{"compound": "orthorhombic TaPt", "space_group": "Pmma", "method": "r²SCAN+D3(BJ)-ATM+SOC", "mean magnitude of the group velocity on the Fermi surface [10⁵ m/s]": 3.928}